First-principles data

r2SCAN+rVV10 gives Cs2AlIO6 in Fm-3m a calculated E_gap of 0.00 eV. DFT-HSE06 predicts that YBiCl6 in P-3 has a calculated E_gap of 4.71 eV. DFT-HSE06 predicts that CaBiO2Cl in P21/m has a calculated E_gap of 4.60 eV. HSE06+D3 predicts that MnNbS3 in R32 has a calculated E_gap of 0.75 eV. DD-r2SCANH with spin-orbit coupling predicts that PbTh3O7 in P21/m has a calculated E_gap of 4.52 eV. DFT-PBE gives ScAlO3 in C2/c a calculated E_gap of 4.06 eV. DFT-r2SCAN gives Li7SbS2 in P3m1 a calculated E_gap of 1.02 eV. DFT-HSE06 predicts that AgHg2AuO4 in P-1 has a calculated E_gap of 1.71 eV.